## Al3La2Pt4 (space group Cmce, no. 64)
DFT-r2SCAN results
mass per unit volume: 11.02 g cm⁻³
energy relative to the most stable decomposition products: 56 meV/atom
cohesive energy per atom: 5.76 eV atom⁻¹
DOS at the Fermi level: 0.47 per eV per atom

## Li24Nb7O32Ti (space group Cm, no. 8)
DFT-r2SCAN results
remark: the magnetic order is undecided
magnetic moment: 0.02 μB per atom

## Nb3Ta4W (space group P4/mmm, no. 123), (110) face
the study of adsorption in HSE06+D4 (starting from r2SCAN's structures) results
HSE06-D4 adsorption energy of CO: -3.54 eV

## I5Y4Zn (space group C2/m, no. 12)
r2SCAN+rVV10 results
elongation of the equilibrium crystal shape: 2.21
flatness of the Wulff construction: 1.231
dominant facet family's share of the equilibrium crystal shape (ECS) area: 44 %
⟨γ⟩_Wulff: 0.34 J/m2
nanoparticle formation energy (size 5 nm): -1.097 eV atom⁻¹
particle sphericity from the Wulff construction: 0.78

## Gd3BiTa12O36 (space group Cm)
DFT-HSE06 results
calculated electronic band gap E_g with SOC included: 4.42 eV

## Zr3Si2 (space group P4/mbm)
DFT-r2SCAN results
mass per unit volume: 5.85 g cm⁻³
energy relative to the most stable decomposition products: -27 meV/atom
cohesive energy per atom: 6.21 eV atom⁻¹
DOS at the Fermi level: 0.76 per eV per atom
measured: density 5.86 g/cm³ (D5_a tetragonal)

## Al2BaO8Ti2 (space group P-3, no. 147)
DFT-r2SCAN results
magnetic moment: 0.00 μB per atom

## CuInS4Sn (space group I-4, no. 82)
r2SCAN+rVV10 results
mass per unit volume: 4.36 g cm⁻³
energy relative to the most stable decomposition products: 65 meV/atom
cohesive energy per atom: 3.77 eV atom⁻¹
measured: CuInS4Sn (cubic, Fd-3m): density 4.86 g/cm³ (direct density measurement)

## Ca3O7Ti2 (space group Cmc21, no. 36), Sb on the Ti site
a hydrogen-like model (on r2SCAN's band mass) results
remark: a hydrogen-like estimate
donor level below the CBM: 0.00 eV
ionisation energy of the defect's deepest level with respect to the closer band edge: 0.00 eV

## SrSnGeO5 (space group P-1), (110) surface
band alignment in G0W0 (on r2SCAN's bands) results
IP (G0W0): 8.54 eV
EA (G0W0, most stable surface): 3.31 eV

## bixbyite In2O3 (space group Ia-3, no. 206)
r2SCAN+rVV10 results
E_form: -1.91 eV atom⁻¹
measured: formation enthalpy -930.9 kJ/mol (298 K)

## Ba8Ge7HfO24 (space group P1, no. 1), spin polarisation off
DFT-HSE06 results
calculated VBM–CBM gap: 5.36 eV

## Ca2GeO4 (space group Pnma, no. 62)
DFT-HSE06 results
HSE06 Fermi surface complexity factor for electrons: 1
effective mass m* of electrons along the axis of smallest mass from the HSE06 hybrid functional: 0.46 mₑ
HSE06 electron effective mass along the heaviest direction: 0.48 mₑ
minimum vertical separation between the two lowest conduction bands near the CBM (HSE06): 1.14 eV
assured electron complexity factor (HSE06): 1
assured electron density-of-states effective mass (HSE06): 0.46 mₑ

## ErTl7 (space group Fm-3m)
r2SCAN+rVV10 results
cell volume per atom: 27.2 Å³/atom

## Ba3Cd3Pd (space group Imm2, no. 44)
DFT-r2SCAN results
cell volume per atom: 35.7 Å³/atom

## Sc6WO12 (space group R-3)
r2SCAN+rVV10 results
mass per unit volume: 5.02 g cm⁻³
energy relative to the most stable decomposition products: -15 meV/atom
cohesive energy per atom: 7.19 eV atom⁻¹

## O4WZn (space group P2/c, no. 13)
r2SCAN+U+rVV10 results
mass per unit volume: 7.99 g cm⁻³
measured: density 7.8 g/cm³ (experimental density)

## AsGeKO5 (space group Cmce, no. 64), (001) face
DFT-r2SCAN results
ionisation energy: 5.26 eV

## Hf36Cl (space group P-3m1), no spin
DFT-r2SCAN results
cell volume per atom: 22.2 Å³/atom

## Au3(BN4O12)(NO2)4(NO3)12 (space group P-1)
HSE06+D3 results
calculated VBM–CBM gap: 3.41 eV

## InLaPd2 (space group P63/mmc, no. 194), (10-13) face, slab: large
RPBE results
RPBE adsorption energy of O: -2.02 eV

## NaPaO3 (space group Pm-3m)
r2SCAN+rVV10 results
magnetic moment: 0.00 μB per atom

## As3Cd2PSi2 (space group C2, no. 5), Be interstitial
r2SCAN, against HSE06's band edges results
donor level below the CBM: 0.63 eV
ionisation energy of the defect's deepest level with respect to the closer band edge: 0.63 eV

## Ti10GeSb6 (space group P-31m), (2-1-12) surface
DFT-r2SCAN results
work function Φ: 4.05 eV